Calculated properties

## HfZrSi3 in Cc, -3.6% biaxial strain in the (001) plane, other dimensions held
PET-OMat-S (machine-learned potential) results
energy relative to the unstrained structure: 41.33 meV/atom
avg. in-plane stress (+ = tension): -12.16 GPa

## MgZnO₂ in Pmmn, (010) biaxial strain, ε = -1%
GGA-PBEsol results
energy relative to the unstrained structure: 1.909 meV/atom
avg. in-plane stress (+ = tension): -3.054 GPa